{"compound": "Ce₂Fe₆Be₁₁", "space_group": "R3̄m", "system": "compare: mixture", "method": "RPBE against the same mixture relaxed again", "RPBE reaction energy for formation from the competing phases [meV/atom]": 141}
{"compound": "Sc₆Co₈Ir₈Si₇", "space_group": "Fm3̄m", "system": "compare: mixture", "method": "RPBE against the same mixture relaxed again", "RPBE reaction energy for formation from the competing phases [meV/atom]": 53}
{"compound": "MnNi₂", "space_group": "I4/mmm", "system": "compare: mixture", "method": "RPBE against the same mixture relaxed again", "RPBE reaction energy for formation from the competing phases [meV/atom]": 47}
{"compound": "CuNiF₇", "space_group": "P1̄", "system": "compare: mixture", "method": "RPBE against the same mixture relaxed again", "RPBE reaction energy for formation from the competing phases [meV/atom]": -18}